At the r2SCAN on HSE06 geometries level, the vacancy–F complex (v_O–F_O) in A-type La2O3 (charge -1, spin 1, on the O site with 6 La at a mean 2.73 Å and the O site with 4 La at a mean 2.39 Å, about Cs symmetry) shows a net spin magnetization summed over all F sites of 0.03 electrons, a net spin magnetization summed over all La sites of 1.33 electrons and a net spin magnetization summed over all O sites of 0.64 electrons. At the HSE level, the Sc–F complex (Sc_Hf–F_O) in monoclinic HfO2 (No. 14) (q = -1, S = 1/2, 3-fold coordinated O site with a mean Hf–O distance of 2.08 Å, approximate C1 symmetry) shows a net spin magnetization summed over all F sites of 0.01 electrons, a net spin magnetization summed over all Hf sites of 0.64 electrons, a net spin magnetization summed over all O sites of 0.35 electrons and a net spin magnetization summed over all Sc sites of 0.00 electrons. According to DD-PBE0 on HSE06 geometries, the Y–F complex (Y_Hf–F_O) in zircon-type HfSiO4 (spin-1/2 center with charge -1, near-Cs symmetry) (remark: this charge is never the stable one) has a net spin magnetization summed over all F sites of 0.00 electrons, a net spin magnetization summed over all Hf sites of 0.05 electrons, a net spin magnetization summed over all O sites of 0.41 electrons, a net spin magnetization summed over all Si sites of 0.54 electrons and a net spin magnetization summed over all Y sites of 0.00 electrons. At the PBEsol on HSE06 geometries level, the F–Nb complex (F_i–Nb_Zr) in m-ZrO2 (q = -1, S = 1/2, approximately C1 symmetry) shows a net spin magnetization summed over all F sites of 0.01 electrons, a net spin magnetization summed over all Nb sites of 0.66 electrons, a net spin magnetization summed over all O sites of 0.22 electrons and a net spin magnetization summed over all Zr sites of 0.11 electrons.